Simulation summary

PBEsol+SOC run on ZrI3 (P63/mcm) finished: Tc (μ* = 0.10) = 0.50 K, Tc (μ* = 0.16) = 0.11 K
PBEsol+SOC run on tetragonal La2IrIn8 intermetallic (P4/mmm) finished: Tc (μ* = 0.10) = 0.26 K, Tc (μ* = 0.16) = 0.00 K
DFT (r2SCAN) run on orthorhombic TaPt3 intermetallic (Pmmn) finished: Tc (μ* = 0.10) = 0.98 K, Tc (μ* = 0.16) = 0.20 K
DFT (r2SCAN) run on CsCl-type PdIn finished: Tc (μ* = 0.10) = 0.98 K, Tc (μ* = 0.16) = 0.27 K
PBEsol+SOC run on BaPdSb2 (Cmcm) finished: Tc (μ* = 0.10) = 0.27 K, Tc (μ* = 0.16) = 0.00 K
DFT (r2SCAN) run on Zr4Al11Ge (Pmmm) finished: Tc (μ* = 0.10) = 0.00 K, Tc (μ* = 0.16) = 0.00 K
DFT (r2SCAN) run on CaIn (I4/mmm) finished: Tc (μ* = 0.10) = 0.11 K, Tc (μ* = 0.16) = 0.00 K
DFT (r2SCAN) run on alpha-PdBi2 (C2/m) finished: Tc (μ* = 0.10) = 1.5 K, Tc (μ* = 0.16) = 0.60 K
DFT (r2SCAN) run on hexagonal YNi3Ga2 intermetallic (P6/mmm) finished: Tc (μ* = 0.10) = 0.00 K, Tc (μ* = 0.16) = 0.00 K
DFT (r2SCAN) run on tetragonal lanthanum rhodium germanide LaRh2Ge2 (I4/mmm) finished: Tc (μ* = 0.10) = 0.00 K, Tc (μ* = 0.16) = 0.00 K
DFT-PBEsol run on monoclinic platinum selenide Pt5Se4 (P21/c) finished: Tc (μ* = 0.10) = 0.00 K, Tc (μ* = 0.16) = 0.00 K
DFT (r2SCAN) run on hexagonal LaCuIn intermetallic (P-62m) finished: Tc (μ* = 0.10) = 0.26 K, Tc (μ* = 0.16) = 0.00 K